DFT results

r2SCAN run on InGaZnO₄ quenched into the amorphous state at 270 K ps⁻¹, O atom (of those within 4 Å) whose 1s level changes most at an O vacancy holding one H (charge -1; with two electrons trapped on metals) (remark: such values missed their lab check; a learned potential made the glass; most sites may ionize in a larger cell; some sites aren't minima in HSE06; some sites include a lasting rearrangement of the glass; most sites are probably less stable than at charge +1) finished: average magnitude of C_Q = e²qQ/h for ¹⁷O across 26 sites = 4.04 MHz, ¹⁷O NMR quadrupolar coupling magnitude abs(C_Q), lowest of 26 sites = 2.15 MHz, largest absolute ¹⁷O quadrupole coupling constant C_Q among 26 sites = 5.94 MHz, 1σ spread in the magnitude of C_Q(¹⁷O) across 26 sites = 1.08 MHz, mean absolute ¹⁷O NQCC (C_Q) for the 3 sites with a first coordination shell of 1 Ga and 2 Zn = 4.68 MHz, mean absolute ¹⁷O NQCC (C_Q) for the 4 sites with a first coordination shell of 1 In and 2 Ga = 4.27 MHz